First-principles data

At the PBE level, GaAlIn8P2As8 (Pm) shows an enthalpy of mixing ΔH_mix from the R3m end members In4AlPAs4 and In4GaPAs4 of 0.474 meV per atom.